DFT results

When the reaction O-H* + Hf(MeCp)2Me(OMe) → O-Hf(MeCp)2Me* + MeOH (Hf(MeCp)2Me(OMe) = methoxo(methyl)bis(methylcyclopentadienyl)hafnium) on TiN(111) capped by 1 ML O in the next-layer N positions, with one in three O bearing H (1.62 nm² cell, gas at 10 Pa) is calculated with transition-state theory on r2SCAN+rVV10 (remark: this method missed its lab check on sticking probabilities; the saddle may be that of another motion; with estimated vibrations), the log10 of the pre-exponential factor for the reaction from the adsorbed state in s⁻¹ at 250 °C is 12.4 and the log10 k_fwd (k_fwd in s⁻¹, adsorbed reactant) at 250 °C is -6.1.
When MoCl5 adsorbed on a full inhibitor layer of hexanethiol (bound by HexSH → C6H13S* + ½ H2; 5.9 per nm²) on clean Mo(110) (1.54 nm² cell) is calculated with optB88-vdW//r2SCAN+rVV10 (remark: not checked against measurements; the adsorbed precursor is ionized, so this holds only at about one per cell), the molecular E_ads, negative for exothermic adsorption is -1.34 eV.
When MoO2Cl2 adsorbed on a full inhibitor layer of (dimethylamino)dimethyl(octyl)silane (bound by SiMe2(nOct)(NMe2) + H* → SiC10H23* + C2H7N; 2.7 per nm²) on a-Al2O3 (7.2 OH/nm²) (1.11 nm² cell, gas at 10 Pa) is calculated with transition-state theory on r2SCAN+rVV10 (remark: not checked against measurements; one patch of a glass that a learned potential made; the slab has a lower form; with estimated vibrations), the base-10 logarithm of the equilibrium fractional coverage of the intact adsorbate at 400 °C, without reactions is -8.7.
When the reaction CH3O3S* + H2O → MeSO3H + OH* at a full inhibitor layer of methanesulfonic acid (bound by MeSO3H → CH3SO3* + ½ H2; 5.7 per nm²) on bare Ru(0001) (1.57 nm² cell) is calculated with r2SCAN+rVV10 (remark: this method missed its lab check on layers' densities and losses; the reference surface relaxed to a lower form), the ΔE, separated reactants → adsorbed products is 0.18 eV, the energy of the separated products relative to the separated reactants is 1.33 eV and the ΔE_des (gaseous product) is 1.16 eV.
We ran optB88-vdW//r2SCAN+rVV10 on the reaction Hf(NMe2)4 → Hf(NMe2)3* + NMe2* (Hf(NMe2)4 = tetrakis(dimethylamido)hafnium) at a full inhibitor layer of butanethiol (bound by BuSH + OH* → C4H9S* + H2O; 5.5 per nm²) on hydroxylated wurtzite ZnO(0001), with 5.6 bridging OH per nm² (1.44 nm² cell) (remark: not checked against measurements; from a constrained structure, not a true saddle; the polar slab has an unscreened field) and found that its apparent activation energy relative to the separated reactants is 9.94 eV, its activation energy Ea referenced to the adsorbed state is 10.70 eV and its change in transition-state energy on inhibition, inhibited minus uninhibited, most favourable site on each surface is 12.83 eV.
We ran rev-vdW-DF2//r2SCAN+rVV10 on the reaction [C4H9S]* + Hf(MeCp)2Me2 → Me* + [C4H9S]Hf(MeCp)2Me (Hf(MeCp)2Me2 = dimethylbis(methylcyclopentadienyl)hafnium) at a full inhibitor layer of butanethiol (bound by BuSH → C4H9S* + ½ H2; 6.1 per nm²) on clean Cu(111) (1.48 nm² cell) (remark: not checked against measurements; a structure isn't fully relaxed; a surface atom is drawn up, over an unknown barrier; an inhibitor lifts off the surface, over an unknown barrier; from a constrained structure, not a true saddle; its electronic state is in doubt) and found that its apparent activation energy relative to the separated reactants is 3.23 eV and its activation energy Ea referenced to the adsorbed state is 3.68 eV.
When the reaction O-H* + LaCp3 → O-La(C5H5)2* + CpH (LaCp3 = tris(cyclopentadienyl)lanthanum) at a full inhibitor layer of (dimethylamino)trimethylsilane (bound by SiMe3(NMe2) + H* → SiC3H9* + C2H7N; 2.8 per nm²) on a-SiO2 (4.1 OH/nm²) (1.45 nm² cell, gas at 10 Pa) is calculated with transition-state theory on HSE06-D3(BJ)//r2SCAN+rVV10 (remark: not checked against measurements; a spectator ligand has slipped on or left its metal; one patch of a glass that a learned potential made; the slab has a lower form; with estimated vibrations), the log10(net TOF / s⁻¹) at 150 °C, without competing reactions is -27.5, the log10(net TOF / s⁻¹) at 250 °C, without competing reactions is -22.6 and the log10(net TOF / s⁻¹) at 350 °C, without competing reactions is -19.2.
When the reaction Si-H* + Hf(MeCp)2Me(OMe) → Si-Hf(MeCp)2(OMe)* + CH4 (Hf(MeCp)2Me(OMe) = methoxo(methyl)bis(methylcyclopentadienyl)hafnium) on hydrogen-terminated 4H-SiC(0001) surface with one H bonded to each topmost Si (0.98 nm² cell) is calculated with HSE06-D3(BJ)//r2SCAN+rVV10 (remark: not checked against measurements; on the hexagonally stacked one of this polytype's two terraces), the ΔE, separated reactants → adsorbed products is -0.28 eV, the energy of the separated products relative to the separated reactants is -0.07 eV and the ΔE_des (gaseous product) is 0.21 eV.
When the reaction WF5* + H2 → WHF4* + HF on N-WF5* on amorphous Si3N4 (4.3 NH2 nm⁻², 4.3 NH nm⁻²) formed from WF6 and N-H* by HF elimination (1.16 nm² cell, gas at 10 Pa) is calculated with transition-state theory on optB88-vdW//r2SCAN+rVV10 (remark: not checked against measurements; its edge-sharing tetrahedra may be unusually reactive; one patch of a glass that a learned potential made; the precursor's own reaction is doubtful; the slab has a lower form), the Arrhenius activation energy of the surface reaction starting from the adsorbed state at 250 °C is 1.36 eV, the log10 k_fwd (k_fwd in s⁻¹, adsorbed reactant) at 250 °C is -1.2, the log10 kr (reverse reaction, kr in s⁻¹) at 250 °C is 10.8, the Arrhenius activation energy of the gaseous product's desorption step, 250 °C is 0.59 eV, the log10 k in s⁻¹ for the product desorption step at 250 °C is 9.3 and the decadic logarithm of the reaction probability per incident molecule at 250 °C is -15.4.
We ran transition-state theory on rev-vdW-DF2//r2SCAN+rVV10 on the reaction MoOF4 → MoOF4* (between the inhibitors) at a full inhibitor layer of butanethiol (bound by BuSH → C4H9S* + ½ H2; 6.1 per nm²), less one molecule per cell, on clean W(110) (1.48 nm² cell, gas at 10 Pa) (remark: not checked against measurements; from a constrained structure, not a true saddle; the adsorbed precursor is ionized, so this holds only at about one per cell; the reference layer relaxed to a lower form; the top may be a constrained point on the way into the layer; with estimated vibrations) and found that its log10 k_fwd (k_fwd in s⁻¹, adsorbed reactant) at 400 °C is 9.9.
When the reaction MoO(OH)(acac)2* + H2 → MoHO(OH)(acac)* + Hacac on AlN(0001), with NH2 on three in four of the top Al atoms and NH3 on the rest, carrying the product of N-H* + MoO2(acac)2 → N-MoO(OH)(acac)2* (1.00 nm² cell, gas at 10 Pa) is calculated with transition-state theory on HSE06-D3(BJ)//r2SCAN+rVV10 (remark: not checked against measurements; the polar slab has an unscreened field; the precursor's own reaction is doubtful; with estimated vibrations), the Arrhenius activation energy of the gaseous product's desorption step, 250 °C is 0.78 eV and the log10 k in s⁻¹ for the product desorption step at 250 °C is 9.7.
We ran ωB97M-V//r2SCAN+rVV10 on the reaction Ru(dmbd)(CO)2* + H2 → Ru(dmbd)(CO)(H2)* + CO on Si(100)-(2×1), with one H on each dimer atom, carrying the product of Ru(dmbd)(CO)3 → Ru(dmbd)(CO)2* + CO (1.18 nm² cell) (remark: not checked against measurements; other bonds change too) and found that its activation energy Ea referenced to the adsorbed state is 1.63 eV, its apparent activation energy relative to the separated reactants is 1.52 eV, its ΔE, separated reactants → adsorbed products is 1.42 eV, its energy of the separated products relative to the separated reactants is 1.77 eV and its ΔE_des (gaseous product) is 0.35 eV.
When an inhibitor layer of 3-hexyne (bound by hexyne → C6H9* + ½ H2) on bare cubic TaN(100), distorted (1.54 nm² cell) is calculated with RPBE//r2SCAN+rVV10 (remark: r2SCAN+rVV10 missed its lab check on layers' densities and losses; its electronic state is in doubt), the reaction energy per molecule for raising the grafting density from 0 to 0.6 nm⁻² is -0.83 eV.
We ran r2SCAN+rVV10 on the reaction [C2H3O2]* + Ru(tmm)(CO)3 → [C2H3O2]Ru(tmm)(CO)2* + CO (Ru(tmm)(CO)3 = tricarbonyl(trimethylenemethane)ruthenium) at a full inhibitor layer of acetic acid (bound by AcOH → C2H3O2* + ½ H2; 7.2 per nm²) on clean Pt(111) (1.67 nm² cell) (remark: not checked against measurements) and found that its ΔE, separated reactants → adsorbed products is 1.14 eV and its energy of the separated products relative to the separated reactants is 1.15 eV.
When the reaction O-H* + Hf(OiPr)4 → O-Hf(OiPr)3* + iPrOH (Hf(OiPr)4 = tetraisopropoxohafnium) at a full inhibitor layer of aniline (bound by aniline + OH* → C6H6N* + H2O; 4.2 per nm²), less one molecule per cell, on a-HfO2 (6.7 OH/nm²) (1.19 nm² cell) is calculated with ωB97M-V//r2SCAN+rVV10 (remark: not checked against measurements; crowded by its periodic images; from a constrained structure, not a true saddle; one patch of a glass that a learned potential made; the true top may be higher), the activation energy Ea referenced to the adsorbed state is 1.12 eV.
We ran transition-state theory on rev-vdW-DF2//r2SCAN+rVV10 (no better than guessing on published processes) on the initial uptake of tris(acetylacetonato)iridium with no inhibitor on bare TiN(100) versus amorphous Si3N4 with 4.3 NH2 and 4.3 NH per nm² (precursor at 10 Pa) (remark: this method missed its lab check on sticking probabilities; first steps on ideal surfaces, not a film's selectivity; one patch of a glass that a learned potential made; the slab has a lower form; this approach missed its lab check on selectivity; uptake on TiN(100) may be too high) and found that its orders of magnitude in uptake-rate ratio, TiN(100) over Si3N4, at 150 °C is 18.0, its orders of magnitude in uptake-rate ratio, TiN(100) over Si3N4, at 250 °C is 15.9 and its orders of magnitude in uptake-rate ratio, TiN(100) over Si3N4, at 350 °C is 14.5.
We ran transition-state theory on HSE06-D3(BJ)//r2SCAN+rVV10 on the reaction Mo(CO)3(cht·H)* + H2 → MoH(CO)3* + cht·H2 on amorphous WO3 with 4.1 OH per nm² (a model of tungsten's native oxide), carrying the product of O-H* + Mo(cht)(CO)3 → O-Mo(CO)3(cht·H)* (1.46 nm² cell, gas at 10 Pa) (remark: not checked against measurements; a higher saddle may lie on the way; one patch of a glass that a learned potential made; other bonds change too; the precursor's own reaction is doubtful) and found that its log10 kr (reverse reaction, kr in s⁻¹) at 250 °C is 0.4.
When the reaction Ru(EtCp)2 → C14H17Ru* + H* (by C-H scission; Ru(EtCp)2 = bis(ethylcyclopentadienyl)ruthenium) at a full inhibitor layer of acetic acid (bound by AcOH → C2H3O2* + ½ H2; 6.8 per nm²), less one molecule per cell, on clean Co(0001) (1.47 nm² cell, gas at 10 Pa) is calculated with transition-state theory on r2SCAN+rVV10 (remark: not checked against measurements; with estimated vibrations), the Arrhenius activation energy of the surface reaction starting from the adsorbed state at 250 °C is 1.27 eV and the log10 k_fwd (k_fwd in s⁻¹, adsorbed reactant) at 250 °C is 0.8.
We ran optB88-vdW//r2SCAN+rVV10 on the reaction Hf(NMe2)4 → C8H23HfN4* + H* (by C-H scission; Hf(NMe2)4 = tetrakis(dimethylamido)hafnium) at a full inhibitor layer of butanethiol (bound by BuSH → C4H9S* + ½ H2; 7.0 per nm²), less one molecule per cell, on clean Rh(111) (0.99 nm² cell) (remark: not checked against measurements; a surface atom is drawn up, over an unknown barrier; from a constrained structure, not a true saddle; its electronic state is in doubt; r2SCAN+rVV10's magnetism here may be an artefact; the reference layer relaxed to a lower form) and found that its apparent activation energy relative to the separated reactants is 3.33 eV, its activation energy Ea referenced to the adsorbed state is 4.22 eV and its change in transition-state energy on inhibition, inhibited minus uninhibited, most favourable site on each surface is 6.13 eV.
When the reaction MoO2(acac)* + H2 → MoHO2* + Hacac on a-Ta2O5 at 4.7 OH nm⁻² with surface-bound O-MoO2(acac)* from the MoO2(acac)2 + O-H* ligand-exchange step with Hacac elimination (1.27 nm² cell, gas at 10 Pa) is calculated with transition-state theory on r2SCAN+rVV10 (remark: not checked against measurements; one patch of a glass that a learned potential made; the precursor's own reaction is doubtful; the reference surface relaxed to a lower form; the slab has a lower form), the Arrhenius activation energy of the surface reaction starting from the adsorbed state at 250 °C is 1.37 eV, the log10 of the pre-exponential factor for the reaction from the adsorbed state in s⁻¹ at 250 °C is 11.2, the log10 k_fwd (k_fwd in s⁻¹, adsorbed reactant) at 250 °C is -2.0, the log10 kr (reverse reaction, kr in s⁻¹) at 250 °C is 3.3, the Arrhenius activation energy of the gaseous product's desorption step, 250 °C is 1.55 eV and the log10 of the prefactor of desorption of the gaseous product in s⁻¹ at 250 °C is 19.2.
When the reaction Ru(tmm)(CO)3 → Ru(tmm)(CO)2* + CO (Ru(tmm)(CO)3 = tricarbonyl(trimethylenemethane)ruthenium) at a full inhibitor layer of aniline (bound by aniline + OH* → C6H6N* + H2O; 4.3 per nm²), less one molecule per cell, on a-InGaZnO4 (6.9 OH/nm²) (1.16 nm² cell) is calculated with rev-vdW-DF2//r2SCAN+rVV10 (remark: not checked against measurements; one patch of a glass that a learned potential made; the slab has a lower form), the ΔE, separated reactants → adsorbed products is 2.31 eV and the energy of the separated products relative to the separated reactants is 1.58 eV.